First-principles data

* CCHCHC on the (100) surface of rhodium: RPBE//rev-vdW-DF2 (remark: the same calculation in rev-vdW-DF2 missed its lab check) formation energy relative to CH4(g) and H2(g) 4.95 eV
* Ru(CH3NC(CH3)NCH2)(Me-amd) adsorbed on Ru(10-15), Me-amd: N,N'-dimethylacetamidinate: optB88-vdW//rev-vdW-DF2 (remark: the same calculation in rev-vdW-DF2 missed its lab check) ΔE_form (ref. Ru(s), CH4(g), NH3(g), H2(g)) 5.08 eV